Calculated properties

We ran r²SCAN on Mg substituting for Al (site 2 of 2) in Ga2AlN3 (space group Pm) (1 in 8) and found that its substitution energy is 3.31 eV.
We ran optB86b-vdW on a molybdenum substitutional on magnesium in cubic Mg₂Ge (1 in every 32 substituted) (remark: doubtful: the moment doesn't fit the electron count, so bands are partly filled on this k-mesh) and found that its calculated gap between filled and empty levels is 0.000 eV.
When a zirconium substitutional on niobium (4-fold site) in SrNb₅O₈ (space group #83) (1 in every 10 substituted) is calculated with PET-MAD-S 1.6 (machine-learned potential), the substitution energy is -0.15 eV.
When a neutral strontium-on-gold antisite in Sr₂Pt₃AuAs₄ (space group #115) (40 atoms/cell) is calculated with optB88-vdW, the density of states within about 0.4 eV of the Fermi level is 0.361 states/eV per atom.
We ran HSE on a tellurium substitutional on selenium (site 2 of 7) in Be₃Cd₂Zn₂Se₇ (space group #8) (1 in every 21 substituted) and found that its calculated widest gap near the Fermi level is 2.221 eV and its calculated gap between filled and empty levels is 2.221 eV.
We ran HSE on HfZr₂Ag (space group #123) (remark: doubtful) and found that its mean Fermi velocity is 3.001 10⁵ m/s.
We ran GGA-PBEsol on Re substituting for Co in Heusler MnCo2Si (space group Fm-3m) (1 in 16) and found that its substitution energy is 0.95 eV.
When La2Rh3AuGa4 (space group P-4m2) is calculated with r2SCAN+SOC, the density of states within about 0.4 eV of the Fermi level is 0.705 states/eV per atom.